Calculated properties

[r2SCAN+rVV10] CO on Ge(111) whose top Ge atoms each carry one Cl, coverage 0.80 per nm², intact: shortest nonbonded distance from adsorbate C to surface Cl = 3.54 Å, largest change in C-O bond length on adsorption = 0.000 Å